Simulation summary

amorphous In-Zn oxide (In:Zn = 2:1), O atom (neighbours Zn at 1.88 Å (which has 4 O), In at 2.09 Å (5 O), In at 2.13 Å (6 O); 3.49 Å from the defect) at an O vacancy (charge +2; the missing O was bonded to 3 In; nearest metals In at 2.1 Å, In at 2.5 Å, In at 2.8 Å, Zn at 3.0 Å and Zn at 3.3 Å) by r²SCAN ΔSCF (remark: not checked against measurements; a learned potential made the glass; includes a lasting rearrangement of the glass; without the cell's charged background, about 0.2 eV higher per unit of positive charge) -> O 1s core-level shift (CLS) from the mean O binding energy in the pristine film -0.23 eV
amorphous mixed oxide of indium, gallium and zinc in the atomic proportions 1:1:4, Zn atom (bonded to 4 O; 3.41 Å from the defect) at an O vacancy holding one H (charge -1; as H on metal; the missing O was bonded to 2 Ga and 2 Zn; nearest metals Zn at 1.3 Å, Ga at 1.9 Å, Ga at 2.4 Å, Zn at 2.5 Å and Zn at 2.9 Å) by HSE06 on r²SCAN geometries (remark: such values missed their lab check; a learned potential made the glass; metals trap two of the electrons, and in HSE06 such forms are almost never as stable as charge +1) -> nuclear quadrupole coupling constant C_Q of ⁶⁷Zn -9.5 MHz
clean GaAs(110) surface, surface Ga atom (bonded to 3 As, and to N of the adsorbate; 0.1 Å below the adsorbate-free surface's top heavy atom) beside the adsorbed product of the step NH3 → NH2* + H* (NH3 dissociates at a bond to H), adsorption density 0.74 nm⁻² by r²SCAN ΔSCF on r²SCAN+rVV10 geometries (remark: its lab check passed, but had no case like this; its calibration, in a metal, may not carry over; the product may have lower forms) -> Ga 2p3/2 BE (vs. E_vac of the adsorbate-free surface, one-point calibration to experiment) 1121.53 eV
Q³ α-cristobalite SiO2(101) surface (4.9 SiOH nm⁻²), band of the bend of OH bonded to Si and Zr (mixed with the Si-O stretch of OH bonded to Si; one mode per cell) at the reacting site after the step Zr-O-H* + Hf(NMe2)4 → Zr-O-Hf(NMe2)3* + HNMe2 (earlier: ZrCl4 binds at O-H and loses Cl as HCl, then H2O replaces the grafted group's Cl with OH, releasing HCl (three times)), cell covering 1.6 square nanometres by r²SCAN+rVV10 (remark: such values missed their lab check in r2SCAN+rVV10; the product may have lower forms) -> ν̃_harm 996 cm^-1
the reaction cyclo[CH(CH2CH3)CH2CH2CH2CH2]* → cyclo[C(CH2CH3)CH2CH2CH2CH2]* + H* on Al/Ru-terminated RuAl(110) by optB88-vdW//rev-vdW-DF2 (remark: the same calculation in rev-vdW-DF2 missed its lab check) -> activation barrier relative to the adsorbed reactant 1.07 eV, TS energy vs. gas-phase reactant -0.02 eV
ordered In0.25Al0.75P (No. 215), Mn_In center, alloy with an ordered atomic arrangement by DD-RSH-CAM (remark: this method missed its lab check) -> most positive stable charge state 1 e, lowest stable charge state q -1 e
Si(100)(2×1) with 0.5 ML OH and 0.5 ML H paired on each dimer, with OH confined to one side of the row, C atom (in C12H31MoN4; bonded to 3 H and C; one of 6 alike) of reacted Mo(NtBu)2(NMe2)2 (turned into C12H31MoN4 (with H from the slab, on O)), adsorption density 0.42 nm⁻² by r²SCAN ΔSCF on r²SCAN+rVV10 geometries (remark: not checked against measurements; the surface is metastable, as it has a lower form; other products may be lower) -> core-level C 1s binding-energy shift (relative to C bonded to 3 H and C in gaseous Mo(NtBu)2(NMe2)2) -0.24 eV, initial-state part of the C 1s shift (relative to C bonded to 3 H and C in gaseous Mo(NtBu)2(NMe2)2) 0.50 eV, final-state (screening) part of the C 1s shift (relative to C bonded to 3 H and C in gaseous Mo(NtBu)2(NMe2)2) -0.74 eV
m-hafnium oxide, (Si_Hf–Nb_Hf) defect complex, spin magnetic moments of 1 and 0 μB in charge states +2 and +1, respectively by DFT (r2SCAN) (remark: the same atoms are lower as another defect; one charge would lose its carrier to a band; the host also self-traps holes; such energies were too low in their lab check) -> vertical hole photoionization energy of the defect in charge state +2 1.09 eV
tetragonal P42/nmc ZrO2 with La substituting 6.25% of the cation sites and charge-compensating vacancies on 1.56% of the O sites, epitaxial constraint: polar phase (001), biaxial strain -3%, orientation of lowest energy for this phase, 1 SQS, Zr30La2O63 by HSE06 on r²SCAN+rVV10 geometries (remark: the same calculation in r2SCAN+rVV10 missed its lab check) -> energy relative to the polar o-phase (Pca2_1) film -24.9 meV per formula unit
Mg/Hf co-substituted GaN in the layered hexagonal phase, kept flat, with cation-site fractions of 16.7% and 16.7%, respectively, εxx = εyy = -2% referred to the wurtzite phase's (0001) plane, one SQS realization, Ga32Mg8Hf8N48 by DFT-PBEsol (remark: not checked against measurements) -> film energy relative to the wurtzite-type film 438.7 meV per formula unit
4H-SiC(0001) slab with one OH adsorbed on every first-layer Si atom, band of the Mo-O stretch of O bonded to Mo (mixed with the bend of OH bonded to Si; one mode per cell) at the reacting site after the step O-H* + MoO2Cl2 → O-MoO2Cl* + HCl, cell covering 1.0 square nanometres by r²SCAN+rVV10 (remark: not checked against measurements; an idealized termination; the product may have lower forms) -> out-of-plane IR intensity per cell 79 km/mol
carbon (C) (No. 227), (Mg_C–As_C) defect complex, charge -1, atom: As with 3 C at 1.82 Å and 1 Mg at 2.16 Å, part of the defect by r²SCAN ΔSCF (remark: such values missed their lab check; one k-point can split like atoms by about 0.3 eV) -> As 3d XPS chemical shift vs. As on the C site (q = +1) -4.29 eV, initial-state term of ΔEB(As 3d) (reference: As on the C site, defect charge +1) -4.23 eV, final-state contribution to the As 3d core-level shift relative to As on the C site in charge state +1 -0.06 eV
β-silicon nitride, Pt_Si center, q = -2 by DFT (r2SCAN) (remark: the ground state's spin is unsure) -> q_Bader(Si) for one atom 3.0 Å from the defect center 3.08 e, q_Bader(N) for one atom 3.0 Å from the defect center -2.32 e, 2-atom average of the Si net atomic charge (Bader) at 3.1 Å from the defect center 3.08 e, q_Bader(N) for one atom 3.1 Å from the defect center -2.31 e, q_Bader(N) for one atom 3.2 Å from the defect center -2.31 e, 2-atom average of the Si net atomic charge (Bader) at 3.3 Å from the defect center 3.08 e
ordered Hf0.5Zr0.5O2 (No. 7), (Ti_Hf–Al_Zr) defect complex, polar orthorhombic phase, Hf and Zr in alternate (001) planes, charge -2, spin 1/2, about C1 symmetry, nucleus: Ti with 6 O at 2.02 to 2.20 Å, part of the defect and with the most spin by hybrid DFT (HSE06) (remark: transition-metal guests' couplings missed their lab check; much of the isotropic part may be the PAW potential's error; the orbital term is left out, and may be large) -> A_iso(⁴⁷Ti) 42.7 MHz
YF3(010) facet, reaction YBr* + F* + HBr(g) → YBr2* + HF(g) at a top Y atom (originally bonded to 8 F), simulation cell with a 1.66 nm² cross-section parallel to the surface by ωB97M-V//r²SCAN+rVV10 (remark: not checked against measurements) -> reaction energy for uptake of the ligand 0.01 eV
sapphire (alumina), Os_Al center, charge +3, spin 1, about C1 symmetry, nucleus: O with 1 Os at 1.94 Å and 3 Al at 1.94 to 2.15 Å, 1.94 Å from the atom with the most spin by hybrid DFT (HSE06) -> Np↑ − Np↓ in the atom's PAW sphere 0.043 electrons
zinc-blende GaSb (F-43m), Er on Ga's site, neutral, Er relaxed off the site, like an interstitial beside a vacancy by DFT-PBEsol (remark: from a small supercell, whose images affect the defect strongly; the host's gap nearly or wholly closes in this functional) -> smallest eigenvalue of the on-site force-constant matrix of Er 6.2 eV/Å², intermediate principal value of the onsite force-constant tensor Φii of the erbium atom 8.0 eV/Å², largest eigenvalue of the on-site force-constant matrix of Er 8.0 eV/Å²
hydroxylated (111) surface of bixbyite-type In2O3, bearing 3.4 bridging OH groups per square nanometre, reaction OH* + H2O2 → OOH* + H2O (surface group's replacement), cell cross-section 1.78 nm² parallel to the surface by ωB97M-V//r²SCAN+rVV10 (remark: not checked against measurements; a higher saddle may lie on the way; the barrier may be largely the molecule's release from another site; the saddle may be that of another motion) -> activation barrier from the adsorbed state 0.43 eV, apparent activation energy (TS relative to the separated reactants) -0.96 eV, reverse activation energy from an intermediate 0.15 eV, energetic span δE, max(Ej − Ei) with state j after state i, desorption included 1.02 eV
gas-phase reaction HfCp2Cl2 + cyclo[OSiH2OSiH2OSiH2] → Hf(OSiH2OSiH2OSiH2(cyclo[CHCHCHCHCH]))CpCl2, second reactant: a molecular model of a siloxane ring of three Si; surface modeled: silica by ωB97X-D3(BJ) -> Hirshfeld charge at the Hf center of the product 0.64 e, Hirshfeld atomic charge of the silicon at the reaction centre in the product 0.42 e
pristine NiAl(110), ordered monolayer of the thiol C6H5F9S (R-SH → RS* + ½ H2, R = 1H,1H,2H,2H-perfluorohexyl), 2.47 molecules/nm², 2 per cell by rev-vdW-DF2 (remark: not checked against measurements) -> grafting energy per molecule from the vapour onto the ungrafted surface (favourable when negative) -1.52 eV, monolayer formation energy per unit area from the uncoated surface and the gas (negative if favourable) -3.8 eV/nm², surface work function prior to functionalisation 4.89 eV
Hf atom inserted into amorphous TaN, largest-void insertion with ionic relaxation, mean of the per-site values by RPBE on r²SCAN geometries (remark: the same calculation in r2SCAN missed its lab check; a learned potential made the glass; an estimate, as the glass settled further at some sites; single hops understate the barrier to diffusion) -> solution energy at the easiest hop's saddle against bulk Hf 1.56 eV
RuF5* on H-precovered Ru(0001), 11.8 H nm⁻², 1.02 nm² of surface per periodic cell by rev-vdW-DF2 -> nearest-neighbour distance from adsorbate Ru to surface Ru 2.52 Å, d(F_ads–Ru_surf), shortest 2.10 Å, longest Ru-F bond length in the adsorbate 2.06 Å
alpha-gallium oxide, La_Ga center, 1 x 10^20 uncharged defects per cm³, lanthanum relaxed away from the ideal site by HSE06 (partly with r²SCAN force constants) + T-matrix and Boltzmann transport (remark: the same calculation in r2SCAN missed its lab check; the change in the bonds probably reaches beyond the atoms calculated) -> mean phonon-defect scattering rate τ⁻¹ at a frequency of 1.5 THz 1.9 ns⁻¹, mean phonon-defect scattering rate τ⁻¹ at a frequency of 2 THz 9.4 ns⁻¹, mean phonon-defect scattering rate τ⁻¹ at a frequency of 3 THz 110 ns⁻¹, mean phonon-defect scattering rate τ⁻¹ at a frequency of 4 THz 110 ns⁻¹, mean phonon-defect scattering rate τ⁻¹ at a frequency of 6 THz 92 ns⁻¹, mean phonon-defect scattering rate τ⁻¹ at a frequency of 8 THz 160 ns⁻¹
Mo (Im-3m), Ni-O pair (Ni on Mo's site and interstitial O), 108-site supercell, 2.76 Å apart, sharing no host neighbours, O beside 5 Mo by RPBE on rescaled r²SCAN geometries (remark: not checked against measurements; the interaction reaches far, so further shells and periodic images may matter) -> E_bind (> 0 attractive, < 0 repulsive) 0.504 eV
N-doped 2H-MoTe2 (P63/mmc) with 1% of Te sites substituted (2.6×10²⁰ cm⁻³), bulk layered solid, periodic dopant array in the neutral charge state, lattice constrained to that of the undoped solid (r2SCAN+rVV10) by r²SCAN+rVV10 (remark: not checked against measurements) -> average relative lattice constant change expected on relaxing the supercell -0.101 %, lattice strain Δc/c₀ at zero stress 0.042 %, stress-free strain perpendicular to c -0.173 %, fractional lattice constant change divided by dopant number density -3.89 Å^3, calculated energy gap change attributable purely to doping-induced lattice strain 0.007 eV
the aqueous cleavage of the Si-Br bond of Si(SiH3)3-Br (a cluster model of silicon after a halogen's etch) by OH⁻, 2 further explicit waters, etchant at 1 mol/L, direct path with no adduct by ωB97M-V/C-PCM//B3LYP-D4 (remark: this method missed its lab check; no saddle was found, so a constrained structure stands in for it) -> ΔG(separated reactants → TS, 25 °C) for concerted Si–O formation and Si–Br cleavage 32.1 kJ/mol
Sn-doped AlP (F-43m, 6.25% of Al sites substituted, 1.5×10²¹ cm⁻³), neutral dopants in a periodic supercell, undoped r2SCAN lattice parameters, without SOC by LAK on r²SCAN geometries (remark: not checked against measurements) -> Fermi level relative to the conduction band minimum of the undoped host at the same electron concentration with a jellium background 0.479 eV
the gas-phase protolysis WH3Cl3 + H2 → WH4Cl2 + HCl by ωB97X-D3(BJ) -> W-H distance (new bond, first product) 1.67 Å, W–H Mayer bond order in the first product (new bond) 0.90, Hirshfeld charge of W in the first product 0.42 e, r_H–Cl (new bond in product 2) 1.28 Å, Mayer bond order of the second product's new hydrogen–chlorine bond 0.99
uncharged aqueous species [Cd(CH2N5)(OH)(H2O)4], distorted octahedral, singlet, ligand bound by 1 ring N; ligand, in any protonation state: 5-aminotetrazolate by ωB97M-V/SMD//B3LYP-D4 with no outer waters -> Cd charge in Knizia's intrinsic atomic orbital scheme 1.53 e, intrinsic atomic orbital charge on the 5-aminotetrazolate ligand -0.80 e, IAO charge per coordinated H2O (avg.) 0.02 e, hydroxo ligand charge q(OH) from IAO population analysis -0.82 e, IAO charge on the most positive H 0.426 e
clean (11-20) AlN, reaction GaCl3(g) → GaCl2* + Cl* (dissociative adsorption; GaCl2 goes to the Al atom and Cl to the N atom) at two bonded surface atoms (bare Al and bare N), calculated in a cell of 1.07 square nanometers by r²SCAN+rVV10 (remark: not checked against measurements; other bonds change too) -> reaction energy ΔE (separated reactants → product) -0.99 eV
B1 magnesium oxide, migration of the tin interstitial, path: the lowest for long-range travel, charge +2 by DFT-PBEsol (remark: not checked against measurements) -> E_mig 1.61 eV, migration volume ΔVm = ∂Em/∂P 5.1 Å^3, rate of change of the diffusion barrier with equibiaxial tensile strain in the (001) plane, lowest value over orientations -241 meV/%, biaxial strain sensitivity of the activation energy for migration, (001) plane, tension positive, signed maximum over orientations 17 meV/%, lower limit over orientations of the slope of hopping barrier versus tensile strain, uniaxial loading along [110] -169 meV/%, largest (most positive) strain coefficient of the migration energy among orientations, under uniaxial tension along [110] 8 meV/%
alpha-gallium nitride, (Mn_Ga–F_N) defect complex, spin magnetic moments of 4 and 5 μB in charge states 0 and -1, respectively by DFT (r2SCAN) (remark: one charge is never the lowest (negative U); may be a broken-symmetry spin state; it has rearranged away from the named sites; this method missed its lab check) -> (0/1-) acceptor level above the valence band 2.35 eV, (0/1-) acceptor level below the conduction band 0.02 eV